We ran rev-vdW-DF2 on Al(dmap)(CH3)2 adsorbed on Al-terminated Ni2Al3(10-11) (dmap: 1-dimethylamino-2-propoxide) and found that its internal Al-N bond length of the adsorbate is 2.13 Å and its longest C-N bond length in the adsorbate is 1.48 Å.